First-principles data

* ordered GaP0.4As0.4Sb0.2 [R3m, No. 160]: GFN1-xTB (tight binding) elastic tensor component C44 25.05 GPa, Poisson's ratio (Hill) 0.334, empirically predicted hardness HV 3.428 GPa, longitudinal sound velocity vl (polycrystalline) 4.416 km s⁻¹, S-wave velocity of the polycrystalline material 2.207 km s⁻¹, θD from the mean sound velocity 254.5 K
* CdSiP2 [I-42d]: DFT (PBEsol) elastic tensor component C44 54.43 GPa, ω_max(Γ) of the simulation cell 475.6 cm-1, Poisson's ratio (Hill) 0.290, longitudinal sound velocity vl (polycrystalline) 5.837 km s⁻¹, S-wave velocity of the polycrystalline material 3.175 km s⁻¹, θD from the mean sound velocity 382.4 K [measured: Debye temperature 282 K (chalcopyrite)]
* Lu2SbO2 [I4/mmm, No. 139]: MACE-MPA-0 (machine-learned potential) elastic tensor component C44 22.61 GPa, Poisson's ratio (Hill) 0.319, longitudinal sound velocity vl (polycrystalline) 4.015 km s⁻¹, S-wave velocity of the polycrystalline material 2.069 km s⁻¹, θD from the mean sound velocity 261.2 K
* ordered Sr2NCl0.5I0.5 [R-3m, No. 166]: PET-OMat-S (machine-learned potential) elastic tensor component C44 22.77 GPa, Poisson's ratio (Hill) 0.242, longitudinal sound velocity vl (polycrystalline) 4.213 km s⁻¹, S-wave velocity of the polycrystalline material 2.458 km s⁻¹, θD from the mean sound velocity 275.6 K
* TiAgGa2 [P4/mmm, No. 123]: MACE-MPA-0 (machine-learned potential) elastic tensor component C44 60.33 GPa, Poisson's ratio (Hill) 0.289, longitudinal sound velocity vl (polycrystalline) 4.774 km s⁻¹, S-wave velocity of the polycrystalline material 2.602 km s⁻¹, θD from the mean sound velocity 341.5 K
* tetragonal lanthanum orthovanadate: DFT (PBEsol) elastic tensor component C44 34.35 GPa, ω_max(Γ) of the simulation cell 869.2 cm-1, Poisson's ratio (Hill) 0.364, longitudinal sound velocity vl (polycrystalline) 5.878 km s⁻¹, S-wave velocity of the polycrystalline material 2.720 km s⁻¹, θD from the mean sound velocity 370.5 K
* ordered InP0.2As0.4Sb0.4 [R3m, No. 160]: PET-MAD-S 1.6 (machine-learned potential) elastic tensor component C44 21.18 GPa, Poisson's ratio (Hill) 0.302, empirically predicted hardness HV 3.530 GPa, longitudinal sound velocity vl (polycrystalline) 3.886 km s⁻¹, S-wave velocity of the polycrystalline material 2.068 km s⁻¹, θD from the mean sound velocity 220.6 K
* FePd [I41/amd]: MEAM (force field) elastic tensor component C44 49.58 GPa, Poisson's ratio (Hill) 0.389
* BeCd3ZnTe5 [R3m]: PET-OMat-S (machine-learned potential) elastic tensor component C44 15.39 GPa, Poisson's ratio (Hill) 0.314, longitudinal sound velocity vl (polycrystalline) 3.328 km s⁻¹, S-wave velocity of the polycrystalline material 1.733 km s⁻¹, θD from the mean sound velocity 181.6 K
* CsNa2As [Fm-3m]: DFT (PBEsol) elastic tensor component C44 0.72 GPa
* NaAgCaPbCl6 [R3, No. 146]: DFT (PBEsol) elastic tensor component C44 9.56 GPa, ω_max(Γ) of the simulation cell 228.8 cm-1, excess enthalpy over a mechanical mixture of R3 Na2CaPbCl6 and R3 Ag2CaPbCl6 2.423 meV atom⁻¹, Poisson's ratio (Hill) 0.387, longitudinal sound velocity vl (polycrystalline) 3.321 km s⁻¹, S-wave velocity of the polycrystalline material 1.425 km s⁻¹
* YScZnIn [F-43m, No. 216]: DFT (PBEsol) elastic tensor component C44 58.64 GPa, free-carrier plasma energy averaged over all directions 3.042 eV, directionally averaged resistivity–mean free path product 18.70 10⁻¹⁶ Ω m², Poisson's ratio (Hill) 0.289, longitudinal sound velocity vl (polycrystalline) 4.460 km s⁻¹, S-wave velocity of the polycrystalline material 2.429 km s⁻¹